{"formula": "wurtzite GaN alloyed with Zn and Ti at 8.33% and 8.33% of the cation sites, respectively", "case": "(0001) epitaxial film, biaxial strain of 0%, alloy modelled by one Ga40Zn4Ti4N48 SQS, spatially uniform P reversal passing through hexagonal BN-like layers", "xc": "HSE06 on r²SCAN+rVV10 geometries", "remark": "not checked against measurements", "switching barrier [meV per formula unit]": 471.8}
{"formula": "polar Pca2₁ Hf0.75Zr0.25O2 containing Sr on 3.12% of cation sites together with compensating O-site vacancies on 1.56% of O sites", "case": "no applied stress, Hf23Zr8SrO63 quasirandom supercell (one configuration), homogeneous reversal via polar-spacer layer interchange", "xc": "r²SCAN+rVV10", "remark": "not checked against measurements; another path to the same state is lower", "switching barrier [meV per formula unit]": 98.7}
{"formula": "HfO2:(Al,Nb) in the polar Pca2₁ phase, on 6.25% and 6.25% of cation sites respectively", "case": "0% biaxially strained (001) film, disorder represented by a single Hf28Al2Nb2O64 SQS, concerted polarization flip along the tetragonal pathway", "xc": "LDA", "remark": "not checked against measurements; the tetragonal structure is distorted", "switching barrier [meV per formula unit]": 55.5, "energy of the reversed state relative to the start, with the dopants left in place [meV per formula unit]": 3.1, "spontaneous polarization (half the charge switched along c) [μC/cm²]": 53.0}
{"formula": "wurtzite-type GaN with iron substituted on 4.17% of the cation sites", "case": "0 GPa, one Ga46Fe2N48 quasirandom supercell, spatially uniform +P to −P switching through P6_3/mmc", "xc": "HSE06 on r²SCAN+rVV10 geometries", "remark": "not checked against measurements", "switching barrier [meV per formula unit]": 472.0}
{"formula": "Hf0.5Zr0.5O2 in the polar orthorhombic Pca2_1 structure with Al replacing 3.12% and Sc replacing 3.12% of the cations, charge-balanced by vacancies on 1.56% of the O sites", "case": "zero stress, single Hf15Zr15AlScO63 SQS, homogeneous polarization switching via Pbcm, O ions crossing the cation planes", "xc": "r²SCAN", "remark": "not checked against measurements", "switching barrier [meV per formula unit]": 148.7, "energy of the reversed state relative to the start, with the dopants left in place [meV per formula unit]": 0.2, "spontaneous polarization (half the charge switched along c) [μC/cm²]": 71.9}
{"formula": "ZrO2:(Ca,W) in the polar Pca2₁ phase, on 3.12% and 3.12% of cation sites respectively", "case": "zero stress, single Zr30CaWO64 SQS, homogeneous polarization switching via Pbcm, O ions crossing the cation planes", "xc": "HSE06 on r²SCAN+rVV10 geometries", "remark": "not checked against measurements", "switching barrier [meV per formula unit]": 162.0}
{"formula": "polar o-Hf0.5Zr0.5O2 co-doped with cation-site Ta (12.5%) and anion-site N (6.25%)", "case": "zero stress, single Hf14Zr14Ta4O60N4 SQS, lowest-energy unconstrained switching path found, 32 f.u. reversed", "xc": "PBEsol", "remark": "not checked against measurements", "switching barrier [meV per formula unit]": 54.1}
{"formula": "wurtzite ZnS with Ca on 25% of the cation sites", "case": "stress-free, one quasi-random Zn36Ca12S48 cell, uniform polarization reversal through the layered hexagonal structure", "xc": "r²SCAN", "remark": "not checked against measurements", "switching barrier [meV per formula unit]": 202.3, "energy of the reversed state relative to the start, with the dopants left in place [meV per formula unit]": 6.4, "spontaneous polarization (half the charge switched along c) [μC/cm²]": 53.2}
{"formula": "polar orthorhombic (Pca21) ZrO2 with Si on 3.12% of the cation sites and Ce on 3.12% of the cation sites", "case": "stress-free, one quasi-random Zr30SiCeO64 cell, lowest unconstrained path found for polarization reversal in 32 formula units", "xc": "LDA", "remark": "not checked against measurements; the path passes a structure below both polar states; its saddle is one of uniform reversal", "switching barrier [meV per formula unit]": 7.1}
{"formula": "wurtzite AlN with substitutional Mg on 18.8% of cations, charge-compensated by N vacancies on 6.25% of the N sublattice", "case": "0 GPa, one Al39Mg9N45 quasirandom supercell, spatially uniform +P to −P switching through P6_3/mmc", "xc": "r²SCAN", "remark": "not checked against measurements", "switching barrier [meV per formula unit]": 106.1, "energy of the reversed state relative to the start, with the dopants left in place [meV per formula unit]": 10.1}
{"formula": "polar orthorhombic (Pca21) HfO2 with N on 3.12% of the anion sites and compensating vacancies on 1.56% of the O sites", "case": "(111) thin film, ε_biaxial = 0%, Hf32O61N2 supercell, coherent switching by interchange of the polar and spacer layers", "xc": "PBEsol", "remark": "not checked against measurements; another path to the same state is lower", "switching barrier [meV per formula unit]": 104.6}
{"formula": "ferroelectric orthorhombic HfO2 (space group Pca21) with 3.12% of the anion sites occupied by Se", "case": "tetragonal-phase-mediated homogeneous ferroelectric switching, Hf32O62Se2 supercell, zero external stress", "xc": "PBEsol", "remark": "not checked against measurements; the tetragonal structure is distorted", "switching barrier [meV per formula unit]": 100.9, "energy of the reversed state relative to the start, with the dopants left in place [meV per formula unit]": 0.0, "spontaneous polarization (half the charge switched along c) [μC/cm²]": 61.3}
{"formula": "wurtzite AlN alloyed with B and Y at 8.33% and 8.33% of the cation sites, respectively", "case": "zero stress, single Al40B4Y4N48 SQS, lowest-energy unconstrained switching path found, 48 f.u. reversed", "xc": "LDA", "remark": "not checked against measurements", "switching barrier [meV per formula unit]": 72.6}
{"formula": "wurtzite AlN alloyed with Mg and Zr at 8.33% and 8.33% of the cation sites, respectively", "case": "(0001) epitaxial film, biaxial strain of -2%, alloy modelled by one Al40Mg4Zr4N48 SQS, spatially uniform P reversal passing through hexagonal BN-like layers", "xc": "LDA", "remark": "not checked against measurements", "switching barrier [meV per formula unit]": 446.2, "energy of the reversed state relative to the start, with the dopants left in place [meV per formula unit]": 5.8, "spontaneous polarization (half the charge switched along c) [μC/cm²]": 135.9}
{"formula": "polar Pca2₁ HfO2 containing Sc on 12.5% of cation sites together with compensating O-site vacancies on 3.12% of O sites", "case": "(111)-oriented film at 0% biaxial strain, single Hf28Sc4O62 special quasirandom structure, lowest unconstrained polarization-switching path found for 32 formula units", "xc": "HSE06 on r²SCAN+rVV10 geometries", "remark": "not checked against measurements", "switching barrier [meV per formula unit]": 34.4}
{"formula": "wurtzite AlN with Mg on 25% of the cation sites and Zr on 25% of the cation sites, with the dopants filling whole columns along c", "case": "stress-free, Al24Mg12Zr12N48 cell, lowest unconstrained path found for polarization reversal in 48 formula units", "xc": "r²SCAN", "remark": "not checked against measurements", "switching barrier [meV per formula unit]": 50.2}